formula & space group & system & theory & remark & formation energy [eV] \\
\hline
Ag2ZnCl4 & I-4, #82 & neutral Ag-site vacancy (site 1 of 2), 35-atom cell, from the pure elements & PBEsol & - & 1.0 \\
TiV2Mn & Immm, #71 & neutral Ti-on-vanadium antisite defect, 36-atom cell, from the pure elements & PBEsol & - & 0.2 \\
Sr2TiTaO6 & Fm-3m, #225 & neutral Ti-on-Ta antisite defect, 40-atom cell, from the pure elements & PBEsol & - & -1.3 \\
MgCdZnS3 & Cm, #8 & neutral Mg-on-Cd antisite defect, 36-atom cell, from the pure elements & r2SCAN & - & -1.7 \\
HgC4N2H4Br2 & C2/m, #12 & neutral H-site vacancy, 26-atom cell, from the pure elements & vdW-DF-cx & doubtful: it includes the strain energy of another functional's geometry & 2.6 \\
TiIrSi & P31m, #157 & neutral Ti-site vacancy, 27-atom cell, from the pure elements & BEEF-vdW & doubtful: it includes the strain energy of another functional's geometry & 2.8 \\
MgLaZn2In & I-4m2, #119 & neutral La-on-In antisite defect, 25-atom cell, from the pure elements & HSE06 & doubtful: it includes the strain energy of another functional's geometry & 2.0 \\
LaPd8Cu4 & C2/m, #12 & neutral Pd-on-Cu antisite defect, 26-atom cell, from the pure elements & rev-vdW-DF2 & doubtful: it includes the strain energy of another functional's geometry & 0.4 \\
ordered Mg0.5Zn0.5Sc & P4/mmm, #123 & neutral Sc-on-Zn antisite defect, 32-atom cell, from the pure elements & GAM & doubtful: it includes the strain energy of another functional's geometry & 1.3 \\
ordered AlAs0.75Sb0.25 & I212121, #24 & neutral H at an interstitial site, 32-atom cell, from the pure elements & BEEF-vdW & doubtful: it includes the strain energy of another functional's geometry & 2.0 \\
Pt2NiCuAl2 & R3m, #160 & neutral Al-site vacancy (site 1 of 2), 24-atom cell, from the pure elements & HSE06 & doubtful: it includes the strain energy of another functional's geometry & 2.9 \\
Y8SbTe4Se3 & R-3m, #166 & neutral C at an interstitial site, 32-atom cell, from the pure elements & PBEsol & - & 2.2 \\